Computed values

At the DFT-r2SCAN level, tetragonal Rh4CaSi2 (P42/mnm, no. 136) shows a mean Bader charge (Ca) of 1.40 e, a mean Bader charge (Rh) of -0.60 e and a mean Bader charge (Si) of 0.51 e.

At the r²SCAN+rVV10 level, tetragonal MnMg3Te4 (P-4m2, no. 115) shows a mean Bader charge (Mg) of 1.60 e, a mean Bader charge (Mn) of 0.98 e and a mean Bader charge (Te) of -1.45 e.

According to r²SCAN+rVV10, NiNTe (P21/c) has a mean Bader charge (Ni) of 0.05 e, a mean Bader charge (N) of -0.03 e and a mean Bader charge (Te) of -0.01 e.

At the r²SCAN+U level, CaFeP2O7 (P21/c) shows a mean Bader charge (Ca) of 1.66 e, a mean Bader charge (Fe) of 1.57 e, a mean Bader charge (P) of 3.88 e and a mean Bader charge (O) of -1.57 e.